{"formula": "C-substituted GaAs (F-43m, 3.7% C occupancy on the As site, 8.1×10²⁰ cm⁻³)", "case": "without spin-orbit coupling, periodic arrangement of neutral dopant atoms, undoped bulk r2SCAN cell dimensions", "xc": "LAK on r2SCAN geometries", "remark": "not checked against measurements", "doped-to-undoped band velocity ratio at the Fermi surface, corrected for supercell band folding": 0.97, "Fermi-surface spectral weight of the unfolded band [%]": 97, "C contribution to the band at the Fermi level [%]": 1.8, "band weight on replaced host atom (undoped, at FS) [%]": 2.6}